First-principles data

crystal, symmetry, case, method, remark, result, measured
orthorhombic ScTi₆₃, Fmm2, -, DFT (r2SCAN), -, shear modulus 54 GPa; Young's modulus 140 GPa, -
CuMn2Te4, Fd-3m, -, DFT (r2SCAN), -, shear modulus 19 GPa; Young's modulus 50 GPa, -
orthorhombic Er₂Ni₃In₅, Cmc2₁, -, DFT (r2SCAN), -, volume 19.4 Å³ per atom, -
monoclinic Th₂Zr₃Si₄, P2₁/c, (100) facet, RPBE, -, adsorption energy of whole N2 in RPBE -0.91 eV, -
rhombohedral ScTiO₃, R3̄, -, r2SCAN+U, -, bulk modulus 195 GPa, -
monoclinic Na₃BiO₄, P2/c, -, r2SCAN+rVV10, -, formation energy -1.57 eV per atom, formation enthalpy -288 kcal/mol (298 K)
rhombohedral Co₂Ni₆Cu₃, R3̄m, -, DFT (r2SCAN), -, formation energy 0.02 eV per atom, -
orthorhombic Na₂Pd₃O₄, Immm, -, DFT (r2SCAN), -, density 6.50 g/cm³; energy above competing phases -6 meV/atom; cohesive energy 3.86 eV/atom, "density 6.49 g/cm³ (orthorhombic, X-ray density, X-ray diffraction)"
orthorhombic YAlO₃ (yttrium orthoaluminate), Pnma, -, r2SCAN+rVV10, -, bulk modulus 213 GPa, bulk modulus 192 GPa
wurtzite-derived magnesium germanium nitride, -, -, DFT (r2SCAN), -, energy of the cheapest swap of two unlike atoms 2.10 eV, -
4H-ZnS, P63mc, interstitial C, the study of a defect in DD-RSH-CAM (with r2SCAN's lattice and size correction), -, "defect's donor level by DD-RSH-CAM, below the conduction-band bottom 2.31 eV; defect's acceptor level by DD-RSH-CAM, above the valence-band top 3.09 eV; defect's deepest level by DD-RSH-CAM, from the nearer band edge 1.81 eV", -
Zr3PbO, Cmcm, interstitial Si, DFT (r2SCAN), with one O atom pushed out of its site, volume that one added Si atom takes up 30.7 Å³, -